{"compound": "elementary step SiHBr* + * → SiBr* + H* on Mo(321)", "method": "optB88-vdW//rev-vdW-DF2", "remark": "the same calculation in rev-vdW-DF2 missed its lab check; the path may rise further; only an estimate, as no saddle converged; the top lies below the separated reactants or products", "activation barrier from the adsorbed reactant [eV]": 0.09}
{"compound": "decomposition step of surface-bound cyclic CCHCHCHCHCH to cyclic CCCHCHCHCH plus adsorbed H on Rh(211)", "method": "RPBE//rev-vdW-DF2", "activation barrier from the adsorbed reactant [eV]": 0.79}
{"compound": "the reaction Ru(C2H5)Cp(CO)2* → Ru(cyclo[CCHCHCHCH])(C2H5)(CO)2* + H* on Ru(10-15)", "method": "rev-vdW-DF2", "remark": "this method missed its lab check", "activation barrier from the adsorbed reactant [eV]": 0.35, "energy of the transition state relative to the gas-phase reactant [eV]": -3.14}
{"compound": "the reaction Al(C2H5)F* → Al(C2H5)* + F* on Al/Ir-terminated IrAl(110)", "method": "optB88-vdW//rev-vdW-DF2", "remark": "the same calculation in rev-vdW-DF2 missed its lab check", "activation barrier from the adsorbed reactant [eV]": 0.87}
{"compound": "the reaction Mo(NH2)Br3* → Mo(NH2)Br2* + Br* on Mo/N-terminated β-Mo2N(001)", "method": "optB88-vdW//rev-vdW-DF2", "remark": "the same calculation in rev-vdW-DF2 missed its lab check", "activation barrier from the adsorbed reactant [eV]": 0.36}
{"compound": "the reaction cyclo[CCCHCHCH]* → CCHCHCHC* on Si-terminated NiSi2(111)", "method": "RPBE//rev-vdW-DF2", "activation barrier from the adsorbed reactant [eV]": 2.55}
{"compound": "scission of surface-bound CH2CHCHCO into surface-bound CH2CHCH and CO on Ir(211)", "method": "r²SCAN+rVV10//rev-vdW-DF2", "remark": "the same calculation in rev-vdW-DF2 missed its lab check; the saddle is mainly another motion than the bond's breaking", "activation barrier from the adsorbed reactant [eV]": 0.21, "energy of the transition state relative to the gas-phase reactant [eV]": -3.72}
{"compound": "dissociation step *CH3C(CH)NC → *CH3CCH + *CN on the (100) facet of CoSi terminated by both Co and Si", "method": "RPBE//rev-vdW-DF2", "activation barrier from the adsorbed reactant [eV]": 1.30}
{"compound": "Cl abstraction from adsorbed cyclo[CH(SiCl2)CHCHCHCH] giving adsorbed cyclo[CH(SiCl)CHCHCHCH] and adsorbed Cl on Si-terminated C54-TiSi2(111)", "method": "optB88-vdW//rev-vdW-DF2", "remark": "the same calculation in rev-vdW-DF2 missed its lab check", "activation barrier from the adsorbed reactant [eV]": 0.18}
{"compound": "SiH3SiH2SiH2* → SiH3SiH2* + SiH2* step on Si-terminated RhSi(011), MnP prototype, with b < a < c", "method": "RPBE//rev-vdW-DF2", "remark": "the saddle has no imaginary mode on a rigid slab", "activation barrier from the adsorbed reactant [eV]": 0.56}
{"compound": "HI* dissociation into H* and I* on O-precovered, Si-terminated tetragonal MoSi2(112) (14.5 O/nm²)", "system": "1.24 nm² cell", "method": "r²SCAN+rVV10//rev-vdW-DF2", "remark": "the same calculation in rev-vdW-DF2 missed its lab check on clean surfaces' barriers; the surface itself rearranges; the layer has a lower arrangement that the search missed; may include a further rebuilding of the surface", "activation barrier from the adsorbed reactant [eV]": 0.15}
{"compound": "scission of surface-bound CHCC into surface-bound CH and C2 on Ni(111)", "method": "optB88-vdW//rev-vdW-DF2", "remark": "the same calculation in rev-vdW-DF2 missed its lab check", "activation barrier from the adsorbed reactant [eV]": 1.19}